clean Si(001)-(2×1) surface, reaction GeH3CH3(g) → GeH2CH3* + H* (dissociative adsorption) at neighbouring atoms of two dimers in one row (bare Si and bare Si), 2.36 nm² cell; transition-state theory on r²SCAN+rVV10 (remark: this method missed its lab check on barriers); common logarithm of the rate constant in s⁻¹ for the adsorbed reactant to cross the barrier at 800 °C: 10.5
amorphous SiO₂ (OSiMe3: 2.1 nm⁻², OH: 2.1 nm⁻²), C atom (in C5H8O2; bonded to 2 C and O) of reacted acetylacetone (enol) (turned into C6H11O2 (with CH3 from the slab, on Si)), coverage 0.69 per nm²; PBEsol ΔSCF on r²SCAN+rVV10 geometries (remark: not checked against measurements; one small patch, and a learned potential made the glass; the surface is metastable, as it has a lower form; other products may be lower); C 1s XPS chemical shift with respect to the C atom of gaseous acetylacetone that is bonded to O and 2 C and lies 1.31, 1.38 and 1.49 Å from its non-hydrogen neighbours: -1.83 eV
reaction Si2H6* → SiH3SiH2* + H* on Si-terminated PtSi(011) (axes b < a < c) precovered with 3.8 CH3 per nm², 1.58 nm² cell; r²SCAN+rVV10//rev-vdW-DF2 (remark: not checked against measurements); Δ_rE for separately adsorbed species: -1.58 eV
HfO2 [Pca21], N on O's site next to Sc on Hf's site, charge +1, spin 1/2, on the O site with 3 Hf at a mean 2.10 Å, about C1 symmetry, nucleus: Hf with 7 O at 2.09 to 2.29 Å, 3.08 Å from the atom with the most spin; PBEsol on HSE06 geometries (remark: the electron may be partly the host's own; the isotropic part lacks core polarization); isotropic component of the ¹⁷⁷Hf hyperfine tensor: 30.0 MHz; axial part (A∥ − A_iso)/2 of the ¹⁷⁷Hf hyperfine tensor: 3.08 MHz
reaction Al(N(CH3)2)3* → Al(N(CH3)2)2* + N(CH3)2* on Al-terminated θ-CuAl2(001) precovered with 15.9 Al per nm², 1.83 nm² cell; harmonic transition-state theory on rev-vdW-DF2 (remark: this method missed its lab check on clean surfaces' barriers; an adsorbed state may be short-lived; the surface itself rearranges; may be too fast, as any rise to the separated fragments isn't counted); log10(k_1/s⁻¹), forward step, T = 200 °C: 6.9; log10(k_1/s⁻¹), forward step, T = 300 °C: 8.0; log10(k_1/s⁻¹), forward step, T = 400 °C: 8.8
c-BP, point defect Ag_B, with the pure elements as reservoirs; r²SCAN with HSE06 band edges (remark: not converged with the cell's size; not checked against measurements); energy of defect formation with the Fermi level at the gap centre: 5.66 eV; most stable charge state with the Fermi level at midgap: 0.00 e
amorphous In-Ga-Zn-O (In:Ga:Zn = 2:3:1), In atom (with a share of the trapped electrons; neighbours O at 2.12, 2.18, 2.21 and 2.23 Å; nearest metal Ga at 2.61 Å; 1.56 Å from the defect) at an O vacancy with one H 4.2 Å away (charge -1; as H on metal; the missing O was bonded to 2 In and 2 Ga; the metals nearest to the vacant site are In at 1.6 Å, Zn at 1.8 Å, Ga at 1.9 Å, Ga at 3.1 Å and Ga at 3.6 Å); r2SCAN (remark: a learned potential made the glass; it may ionize in a larger cell; metals trap two of the electrons, and in HSE06 such forms are almost never as stable as charge +1); gain ΔN_s in sphere-integrated s-state occupation, referenced to the same atom in the defect-free system: 0.14
RuCp2 adsorbed on Ru(10-15) precovered with 11.8 H per nm², 1.69 nm² cell; RPBE//rev-vdW-DF2 (remark: the same calculation in rev-vdW-DF2 missed its lab check on clean surfaces; an adsorbate's ring lies on the surface, and has nearly left its metal); adsorption energy E_ads (negative = bound): 0.64 eV
H-terminated Ge(111) (one H per surface Ge atom), etch step (*Ge)SiH2F → *GeH + SiHF(g) (SiHF leaving), 1.25 nm² cell; HSE06-D3(BJ)//r²SCAN+rVV10 with a ωB97M-V cluster correction (remark: r2SCAN+rVV10 missed its lab check on barriers; the products lie above the transition state; the saddle covers only part of the step); ΔE‡: 2.23 eV; largest forward energy span between any two states of the reaction profile, including desorption: 2.42 eV
0.25 ML O(fcc)/Ir(111)-(2×2), C atom (bonded to H, 2 C and Ir, and to Ir of the surface) of intact adsorbed (1,5-cyclooctadiene)(ethylcyclopentadienyl)iridium, coverage 0.98 per nm²; RPBE ΔSCF on r²SCAN+rVV10 geometries (remark: not checked against measurements); core-level C 1s binding-energy shift (relative to C bonded to H, 2 C and Ir in gaseous Ir(EtCp)(cod), 1.43, 1.43 and 2.24 Å from its heavy neighbours, after adding the adsorbate-free surface's work function): 0.50 eV
added Rh atom in a-Si₄O₅N₂, charge +2, mean over cells' lowest sites; r2SCAN (remark: a learned potential made the glass); net atomic charge of Rh from Bader analysis: 0.68 e; M_tot: 1 Bohr magnetons
elementary step W(CH₃)₆* + H* → W(CH₃)₅* + CH₄* on W(110); optB88-vdW//rev-vdW-DF2 (remark: this method puts whole depositions too far uphill); Δ_rE for separately adsorbed species: -3.08 eV
AuAl [P21/m], interstitial N next to a vacancy of Al, vacancy on the 2e Al site whose nearest neighbor is Au at 2.61 Å, cell with β = 92°; PBEsol (remark: not checked against measurements; a lower pair with a displaced host atom isn't counted; a host atom left its site as it relaxed; may depend on the cell's size; only metastable, as the same atoms are lower as a pair); ΔE_f relative to the most stable N site (Au-rich limit set by E_f = 0 for a native defect): 1.13 eV; ΔE_f relative to the most stable N site (Al-rich limit set by E_f = 0 for a native defect): 3.04 eV; formation energy relative to the most stable N site, at the midpoint of the chemical potential range: 2.08 eV
ligand redistribution GaH(CH₃)₂(g) + AlH₃(g) → GaH₂(CH₃)(g) + AlH₂(CH₃)(g); PW6B95-D3(BJ)//ωB97X-D3(BJ) (remark: not checked against measurements); enthalpy change of the reaction at 298 K: -12.0 kJ mol⁻¹
TaI₅ on Si-terminated TaSi₂(101̄2) with 6.5 I atoms per nm² preadsorbed, 1.53 nm² cell; rev-vdW-DF2 (remark: the surface itself rearranges; an adsorbed state may be short-lived; it may split as it lands; the search may have missed a lower arrangement of the layer); d_max(Ta-I) within the adsorbate: 2.72 Å
pyridine adsorbed on graphite(0001), coverage 0.77 per nm², intact; r²SCAN+rVV10; minimum non-bonding C···C separation, adsorbate to surface: 3.27 Å
Zn₀.₆₇Mg₀.₃₃O (wurtzite), Ga content 8.33% of cation sites, compensating cation vacancies 4.17% of cation sites, stress-free, one quasi-random Zn26Mg16Ga4O48 cell, lowest unconstrained path found for polarization reversal in 48 formula units; HSE06 on r²SCAN+rVV10 geometries (remark: not checked against measurements); polarization switching barrier: 17.6 meV per formula unit
amorphous In-Ga-Zn-O (In:Ga:Zn = 2:1:3), O atom (of a hydroxyl; neighbours Zn at 1.97 Å (which has 4 O), In at 2.14 Å (6 O); H at 1.004 Å; 1.0 Å from the defect) at interstitial H (charge -1; as a hydroxyl; nearest metals Zn at 2.3 Å, In at 2.5 Å, Zn at 2.6 Å, In at 2.8 Å and In at 2.8 Å); LAK on r²SCAN geometries (remark: such values missed their lab check; a learned potential made the glass; it may ionize in a larger cell; metals trap two of the electrons, and in HSE06 such forms are almost never as stable as charge +1); ¹⁷O quadrupole coupling constant (C_Q): 5.16 MHz; electric field gradient asymmetry parameter: 0.28
Ti₂AlC [P6₃/mmc, hexagonal], point defect Li_Ti; r2SCAN (remark: a structure wasn't relaxed in its final electronic state); q_Bader(Li): 0.85 e; magnetic moment on the Li atom: 0 Bohr magnetons; V_rel: 1.0 Å3; closest Li-C contact: 2.17 Å
monoclinic Ga₂O₃, Zr_Ga-V_O complex, on the Ga site with 6 O neighbours at a mean 2.00 Å and the O site with 3 Ga neighbours at a mean 1.87 Å, net spin 0 μB at charge +1 and 1 μB at charge 0; HSE06 (remark: the pair isn't bound at some charges; the host also self-traps holes; such energies were too low in their lab check); classical (Franck-Condon) emission energy for radiative hole capture at charge 0: 2.88 eV
c-BN, point defect Hᵢ, net spin 0 μB at charge +1 and 1 μB at charge 0; HSE06 (remark: such energies were too low in their lab check); vertical emission energy for radiative electron capture at charge state +1: 0.89 eV; vertical absorption energy for exciting an electron from the defect at charge 0 to the conduction band: 2.63 eV; classical (Franck-Condon) emission energy for radiative hole capture at charge 0: 3.16 eV; vertical excitation energy from the VBM to the defect level, initial charge state +1: 4.90 eV
aqueous cleavage of the Si-O bond of Si(CH=CH2)(CH3)2-OSiH3 (a cluster model of a silylated oxide or low-k film) by HF, 3 further explicit waters, etchant at 1 mol/L, associative path; r²SCAN-D4/SMD//B3LYP-D4 (remark: this method missed its lab check; the change with temperature is unreliable); log10(k_Eyring/s⁻¹) per bond at 80 °C with 1 mol/L etchant: -2.6
B out-diffusion at the Si-terminated tetragonal WSi₂(112) surface, 1.2 B atoms/nm², from its most stable site up to 2.15 Å deep to that on the surface; BEEF-vdW + harmonic transition-state theory on rescaled rev-vdW-DF2 geometries and vibrations (remark: not checked against measurements); log₁₀[k(200 °C)/s⁻¹]: 4.9; log₁₀[k(300 °C)/s⁻¹]: 6.4; log₁₀[k(400 °C)/s⁻¹]: 7.5
amorphous In-Ga-Zn oxide (In:Ga:Zn = 1:4:1), O atom (bonded to 1 In and 2 Ga; to 2 In and 2 Ga without the defect; 3.57 Å from the defect) at an O vacancy holding one H (charge -1; as H on metal; the missing O was bonded to 1 In and 2 Ga; nearest metals In at 1.8 Å, Ga at 1.8 Å, Ga at 2.4 Å, Ga at 3.2 Å and Ga at 3.3 Å); r2SCAN (remark: such values missed their lab check; a learned potential made the glass; metals trap two of the electrons, and in HSE06 such forms are almost never as stable as charge +1); ¹⁷O quadrupole coupling constant (C_Q): 3.22 MHz; electric field gradient asymmetry parameter: 0.46